{"formula": "zinc peroxide", "sg": "Pa-3, #205", "xc": "GGA-PBEsol", "static permittivity": 10.6}
{"formula": "SrMg2P2O8", "sg": "R-3, #148", "xc": "LDA", "remark": "doubtful: it includes the strain energy of another functional's geometry", "energy of formation [eV per atom]": -3.08}